First-principles data

With r2SCAN+rVV10, we obtain for a wurtzite AlN(0001) thin-film capacitor with its top and bottom Al(111) electrodes shorted together (8 cation planes thick, fcc Al strained to fit the film, abrupt single-domain model, polarized from bottom to top, with one N vacancy in the layer of cation plane 4 from the bottom, one per 58 Å², neutral cell, planes counted from the interface that the polarization points away from) (remark: not checked against measurements; an electrode reconstructed) a band shift due to the defect at cation plane 7, relative to EF of -0.38 eV and a band shift due to the defect at cation plane 8, relative to EF of -0.09 eV. With r2SCAN+rVV10, we obtain for a ferroelectric Pca2_1 Hf0.5Zr0.5O2(001) film sandwiched between Ti-terminated TiN(111) electrodes under short-circuit conditions (8 cation planes thick, ordered alloy, rock-salt TiN strained to fit the film, abrupt single-domain model, polarization counted from cubic fluorite, polarized from bottom to top, with one added H atom between cation planes 1 and 2 from the bottom, one per 79 Å², neutral cell, planes counted from the interface that the polarization points away from) (remark: not checked against measurements; the defect may be spread over several sites; the film became distorted at an interface) a band shift due to the defect at cation plane 7, relative to EF of 0.00 eV and a band shift due to the defect at cation plane 8, relative to EF of 0.00 eV.